compound & case & method & remark & result \\
\hline
gaseous SnCl2(C2H4) & name: dichloro(ethylene)tin & ωB97M-V//ωB97X-D3(BJ) & - & Cl 3p character of the orbital vacated on vertical ionization 40 %; Sn 5s character of the orbital vacated on vertical ionization 31 %; Sn 5p character of the orbital vacated on vertical ionization 19 %; C 2p character of the orbital vacated on vertical ionization 7 %; √⟨r²⟩ of the orbital emptied upon vertical ionization 2.2 Å \\
gaseous GeCl2(NEtMe) & name: dichloro(ethylmethylamido)germanium & ωB97M-V//ωB97X-D3(BJ) & spin-contaminated & Cl 3p character of the orbital vacated on vertical ionization 30 %; Ge 4p character of the orbital vacated on vertical ionization 28 %; Ge 4s character of the orbital vacated on vertical ionization 27 %; N 2p character of the orbital vacated on vertical ionization 9 %; √⟨r²⟩ of the orbital emptied upon vertical ionization 1.9 Å \\
gaseous BCl2(dmp) & name: dichloro(3-dimethylaminopropyl)borane & ωB97M-V//ωB97X-D3(BJ) & - & Cl 3p character of the orbital vacated on vertical ionization 54 %; C 2p character of the orbital vacated on vertical ionization 31 %; √⟨r²⟩ of the orbital emptied upon vertical ionization 2.0 Å \\
gaseous GaMe2(SiCl3) & name: dimethyl(trichlorosilyl)gallium & ωB97M-V//ωB97X-D3(BJ) & - & Cl 3p character of the orbital vacated on vertical ionization 32 %; C 2p character of the orbital vacated on vertical ionization 17 %; Ga 4p character of the orbital vacated on vertical ionization 16 %; Si 3p character of the orbital vacated on vertical ionization 16 %; Si 3s character of the orbital vacated on vertical ionization 8 %; weight of the vertical-ionisation hole orbital outside the span of the occupied free-atom shells 6 % \\
gaseous AsCl2(OtBu) & name: (tert-butoxy)dichloroarsine & ωB97M-V//ωB97X-D3(BJ) & - & Cl 3p character of the orbital vacated on vertical ionization 47 %; As 4p character of the orbital vacated on vertical ionization 20 %; As 4s character of the orbital vacated on vertical ionization 14 %; O 2p character of the orbital vacated on vertical ionization 10 %; C 2p character of the orbital vacated on vertical ionization 6 %; √⟨r²⟩ of the orbital emptied upon vertical ionization 2.2 Å \\
gaseous MoF3Cl3 & name: trichlorotrifluoromolybdenum & ωB97M-V//ωB97X-D3(BJ) & - & Cl 3p character of the orbital vacated on vertical ionization 99 %; √⟨r²⟩ of the orbital emptied upon vertical ionization 2.1 Å \\
gaseous SnEtCl3 & name: trichloro(ethyl)tin & ωB97M-V//ωB97X-D3(BJ) & - & Cl 3p character of the orbital vacated on vertical ionization 40 %; C 2p character of the orbital vacated on vertical ionization 40 %; H 1s character of the orbital vacated on vertical ionization 9 %; Sn 5p character of the orbital vacated on vertical ionization 5 %; √⟨r²⟩ of the orbital emptied upon vertical ionization 2.3 Å \\
gaseous ZrCl4(thf) & name: tetrachloro(tetrahydrofuran)zirconium & ωB97M-V//ωB97X-D3(BJ) & - & Cl 3p character of the orbital vacated on vertical ionization 98 %; √⟨r²⟩ of the orbital emptied upon vertical ionization 2.2 Å \\
gaseous Sn(GeH3)Cl3 & name: trichloro(germyl)tin & ωB97M-V//ωB97X-D3(BJ) & - & Cl 3p character of the orbital vacated on vertical ionization 50 %; Ge 4p character of the orbital vacated on vertical ionization 27 %; Sn 5p character of the orbital vacated on vertical ionization 8 %; H 1s character of the orbital vacated on vertical ionization 7 %; weight of the vertical-ionisation hole orbital outside the span of the occupied free-atom shells 4 %; √⟨r²⟩ of the orbital emptied upon vertical ionization 2.4 Å \\
gaseous GeFCl2 & name: dichlorofluorogermyl radical & ωB97M-V//ωB97X-D3(BJ) & - & Cl 3p character of the orbital vacated on vertical ionization 36 %; Ge 4s character of the orbital vacated on vertical ionization 28 %; Ge 4p character of the orbital vacated on vertical ionization 24 %; F 2p character of the orbital vacated on vertical ionization 8 %; weight of the vertical-ionisation hole orbital outside the span of the occupied free-atom shells 4 %; √⟨r²⟩ of the orbital emptied upon vertical ionization 1.9 Å \\
gaseous AuCl2 & name: gold dichloride & ωB97M-V//ωB97X-D3(BJ) & - & Cl 3p character of the orbital vacated on vertical ionization 77 %; Au 5d character of the orbital vacated on vertical ionization 22 %; √⟨r²⟩ of the orbital emptied upon vertical ionization 2.2 Å \\
gaseous YFCl2 & name: dichlorofluoroyttrium & ωB97M-V//ωB97X-D3(BJ) & - & Cl 3p character of the orbital vacated on vertical ionization 98 %; √⟨r²⟩ of the orbital emptied upon vertical ionization 2.4 Å \\